Simulation summary

compound; space group; case; functional; remark; ZPE-uncorrected E_bind(N_i–vacancy) with attraction taken as positive [eV]; interstitial N–vacancy binding energy including zero-point energy (positive = attractive) [eV]
NiSi2; Fm-3m, cubic; N trapped at a vacancy of Ni, nearest neighbors of N: 3 Si; r2SCAN; not checked against measurements; 1.21; 1.22